First-principles data

With GFN1-xTB (tight binding), we obtain for SnSi3Ge4 (P-43m) ((001) in-plane biaxial strain of +2%, no out-of-plane cell relaxation) an elastic strain energy of 9.495 meV atom⁻¹ and a mean in-plane stress (negative in compression) of 2.998 GPa.